CaHgFe4O8 (R3m) | DFT (PBEsol) | mean density of states in a window of roughly ±0.4 eV centred on E_F 0.509 states/eV per atom | spin polarization ratio near the Fermi energy -22.55 % | maximum local spin moment 3.470 Bohr magnetons
LaB12Pb (P4/mmm) | DFT (PBE) | mean density of states in a window of roughly ±0.4 eV centred on E_F 0.081 states/eV per atom
FeTe (iron(II) telluride) (Cmcm) | WC | mean density of states in a window of roughly ±0.4 eV centred on E_F 1.163 states/eV per atom | maximum local spin moment 0.604 Bohr magnetons; vs experiment: FeTe (P4/nmm): ordered moment = 2 μB (for Fe, approximate value, slight excess Fe, neutron diffraction)
Ga3N2As (P6_3mc), at the lattice parameters of Ga3N2P | PW91 | mean density of states in a window of roughly ±0.4 eV centred on E_F 0.095 states/eV per atom
AlB6N6P (Fmm2) | r2SCAN+D3(BJ) | mean density of states in a window of roughly ±0.4 eV centred on E_F 0.050 states/eV per atom
Mo3SnS8 (Pmm2) | r2SCAN+rVV10 (remark: doubtful: the average over energy may be far from the value at the Fermi level itself, and can even change the other way) | mean density of states in a window of roughly ±0.4 eV centred on E_F 0.197 states/eV per atom
Hf5S6Se2Te2 (Cm) | PBE+D3(BJ) (remark: doubtful) | mean density of states in a window of roughly ±0.4 eV centred on E_F 0.130 states/eV per atom
Hf2ZrNbO8 (P-4m2), biaxially strained by +2.4% in the (001) plane | DFT (PBE) (remark: doubtful: the average over energy may be far from the value at the Fermi level itself, and can even change the other way) | mean density of states in a window of roughly ±0.4 eV centred on E_F 0.252 states/eV per atom
Co3S4 (tricobalt tetrasulfide) (Fd-3m), uniaxial [001] strain of -0.75% | DFT (PBE) | mean density of states in a window of roughly ±0.4 eV centred on E_F 0.607 states/eV per atom
HfMo2ReS8 (P3m1) | MS2 | mean density of states in a window of roughly ±0.4 eV centred on E_F 0.253 states/eV per atom | spin polarization ratio near the Fermi energy 15.58 % | maximum local spin moment 0.388 Bohr magnetons
Cd6S3Se2Te (P4/mmm), under 8 GPa | DFT (PBE) (remark: doubtful) | mean density of states in a window of roughly ±0.4 eV centred on E_F 0.136 states/eV per atom
WSi3O8 (Cmmm) | r2SCAN meta-GGA | mean density of states in a window of roughly ±0.4 eV centred on E_F 0.260 states/eV per atom
V2WMoTe8 (Pmm2) | TPSS (remark: doubtful) | mean density of states in a window of roughly ±0.4 eV centred on E_F 0.532 states/eV per atom
MnFe2CoNi8 (P4mm) | vdW-DF-cx | mean density of states in a window of roughly ±0.4 eV centred on E_F 0.883 states/eV per atom | spin polarization ratio near the Fermi energy -34.21 % | maximum local spin moment 3.122 Bohr magnetons
Pb2SnNb3O9 (P-3m1), uniaxial [11-20] strain of -1% | vdW-DF-cx | mean density of states in a window of roughly ±0.4 eV centred on E_F 0.352 states/eV per atom
Sc5Sn3 (P6_3/mcm), at the lattice parameters of Ti5Sn3 | LDA (VWN) | mean density of states in a window of roughly ±0.4 eV centred on E_F 0.773 states/eV per atom